Task: estimate the HSE06 result for hexagonal AlCu [P6/mmm, no. 191].
Answer: lowest optical phonon frequency at Γ (imaginary shown as negative) 64.87 1/cm

Q: What does PBEsol give for cubic Al2NiRh [Fm-3m, no. 225]?
A: The lowest optical phonon frequency at Γ (imaginary shown as negative) is 168.6 1/cm.

Task: estimate the PBEsol result for tetragonal ordered AlAs0.2Sb0.8 [I-4, no. 82] (pressure: 1 GPa).
Answer: lowest optical phonon frequency at Γ (imaginary shown as negative) 77.83 1/cm, κ_l,avg (300 K) 27.32 W m-1 K-1, lattice thermal conductivity κ_⊥ (normal to c) at 300 K 27.66 W m-1 K-1, c-axis lattice thermal conductivity at 300 K 26.65 W m-1 K-1 and orientation-averaged phonon thermal conductivity at 300 K for isotopically pure material 27.72 W m-1 K-1

Q: What does r²SCAN give for Sc4PSe3 [Pm-3m]?
A: The lowest optical phonon frequency at Γ (imaginary shown as negative) is 81.31 1/cm.